DFT results

When 4H-BaMnO3 is calculated with hybrid DFT (HSE06), the calculated band gap Eg is 3.48 eV.
When trigonal SrAs2O6 (space group P-31m) is calculated with r²SCANh, the calculated band gap Eg is 5.49 eV.